[r2SCAN+D3(BJ)-ATM] VTlF2 [No. 166], (11-20) facet, 9.8 Å slab: work function Φ = 2.96 eV
[r²SCAN] Ir4Rh [No. 166], (10-11) facet, 4.7 Å slab: work function Φ = 5.38 eV
[vdW-DF-C09] Ag4Cu [No. 87], (110) facet, 13.4 Å slab: work function Φ = 4.14 eV
[r²SCAN] Ba2CuO4 [No. 139], (001) facet, 6.4 Å slab: work function Φ = 3.24 eV
[r²SCAN] Co2SnGe [No. 14], (001) facet, 13.4 Å slab: work function Φ = 4.50 eV
[r²SCAN] MgSc2Zn [No. 225], (110) facet, 7.3 Å slab: work function Φ = 4.00 eV
[PBEsol] Ti3IrCo2 [No. 164], (10-10) facet, 3.7 Å slab: work function Φ = 3.87 eV
[BLYP] PdS [P63/mmc], (11-20) surface, 7.2 Å film: work function Φ = 4.98 eV
[LDA] ScCuB [No. 63], (100) facet, 3.4 Å slab: work function Φ = 3.40 eV
[r2SCAN+D3(BJ)] Y2NO [No. 166], (11-20) facet, 10.2 Å slab: work function Φ = 3.08 eV
[LDA] Rh4CoNi4 [No. 139], (110) facet, 10.8 Å slab: work function Φ = 5.41 eV
[HSE06] Zr3PtN [Cmcm], (110) surface, 9.6 Å film: work function Φ = 3.21 eV
[PBEsol] Ti2C [Pnma], (100) surface, 9.9 Å film: work function Φ = 2.77 eV
[r2SCAN+SOC] La3Pt2In3 [P-62m], (10-10) surface, 20.2 Å film: work function Φ = 2.84 eV
[BEEF-vdW] Nb4B2SnGe [P-6m2], (11-20) surface, 8.2 Å film: work function Φ = 4.16 eV
[HSE06] ScInO [No. 166], (10-11) facet, 8.9 Å slab (remark: doubtful): work function Φ = 3.61 eV
[r²SCAN] Hf3ZrTiSe10, Cl substituting for Se (site 2 of 10) in a sheet, 1 in 20: work function Φ = 5.06 eV
[HSE06] KRh2P2 [No. 139], (101) facet, 7.4 Å slab: work function Φ = 4.50 eV
[PBEsol] WCr2 [No. 139], (001) facet, 17.6 Å slab: work function Φ = 3.89 eV
[HSE06] Co [P6/mmm], (11-20) surface, 9.7 Å film: work function Φ = 4.61 eV; vs experiment: Co (P63/mmc): work function = 5 eV (approximate mid-value of reported values)
[LDA] Tc2P3, film, in (100) orientation,, approximately 10 Å thick, with Sb on the outermost P sites: work function Φ = 4.67 eV
[HISS+SOC] TaCuZn2 [No. 99], (110) facet, 4.0 Å slab: work function Φ = 4.03 eV
[r2SCAN+SOC] NbWMo [No. 12], (110) facet, 7.8 Å slab: work function Φ = 4.00 eV
[HSE12] BaIrGa2 [No. 166], (11-20) facet, 6.4 Å slab: work function Φ = 3.21 eV
[PBEsol] CaAuZn3, (100) film, about 8 Å thick, with Pt for the outermost Au: work function Φ = 3.28 eV
[PBEsol] Ca3Pd2Au, film, in (110) orientation,, approximately 7 Å thick, with Ag on the outermost Au sites: work function Φ = 3.19 eV
[HSE06] MnAg3S4 [No. 121], (100) facet, 11.2 Å slab: work function Φ = 5.96 eV
[LDA] Ca3Ir2Zn3 [No. 63], (001) facet, 22.2 Å slab: work function Φ = 3.47 eV
[MS0] Mn3C2 [No. 167], (0001) facet, 8.8 Å slab: work function Φ = 4.84 eV
[HSE06] TiNbPdZn [No. 99], (110) facet, 4.0 Å slab: work function Φ = 4.03 eV
[r²SCAN] YZrCu2Ga2 [No. 187], (11-20) facet, 8.5 Å slab: work function Φ = 4.09 eV
[HSE06] V6Au, film, in (10-10) orientation,, film thickness ~10 Å, {541}-oriented with respect to the parent cubic axes, Mn in place of the outermost V: work function Φ = 4.47 eV